Calculated properties

hydroxylated (1̄11) face of monoclinic-phase HfO₂ bearing 2.3 terminal and 2.3 bridging OH groups per square nanometer, surface O atom (bonded to Hf, and to C of the adsorbate; 0.6 Å above the adsorbate-free surface's top heavy atom) beside intact adsorbed Cr(CO)6, coverage 0.76 per nm²
functional: PBEsol ΔSCF on r²SCAN+rVV10 geometries
remark: its lab check passed, but had no case like this; a bond of the surface opens; less sure, as electrons probably drifted into a level that the hole pulls down
core-level O 1s binding energy (from the vacuum level of the adsorbate-free surface, calibrated to one measured line): 536.64 eV
core-level O 1s binding-energy shift (relative to the substrate's own line): 1.29 eV

hydroxylated m-ZrO₂(001) slab with 7.5 bridge-bonded OH per nm² of surface, surface O atom (bonded to H and 2 Zr, and to Zr of the adsorbate; level with the adsorbate-free surface's top heavy atom) beside the adsorbed product of the step O-H* + ZrCp(NMe2)3 → O-Zr(C5H5)(NMe2)2* + HNMe2, coverage 0.93 per nm²
functional: r²SCAN ΔSCF on r²SCAN+rVV10 geometries
remark: its lab check passed, but had no case like this; the product may have lower forms
core-level O 1s binding energy (from the vacuum level of the adsorbate-free surface, calibrated to one measured line): 536.97 eV
core-level O 1s binding-energy shift (relative to the substrate's own line): 1.95 eV
initial-state part of the O 1s shift (relative to the substrate's own line): 0.96 eV
final-state (screening) part of the O 1s shift (relative to the substrate's own line): 0.99 eV